With B2GP-PLYP-D3(BJ)//ωB97X-D3(BJ), we obtain for the gas-phase dissociative ionization e⁻ + NMe3 → NMe2 + CH3⁺ + 2 e⁻ (parent molecule: trimethylamine) (remark: this method's mean absolute error is over its lab check's limit) a thermochemical threshold energy at 0 K of 12.98 eV.